RhSbSe (space group P213) / r2SCAN / ⟨ε_static⟩ 24.9 / mean energy ⟨ħω⟩ of the polar phonon modes 26 meV / ⟨ħω_ph⟩ 22 meV